Simulation summary

Q: What does rev-vdW-DF2 give for a (100) surface slab of GaSb (thickness ~11 Å, P replacing the outermost Sb atoms)?
A: The calculated band gap is 0.00 eV.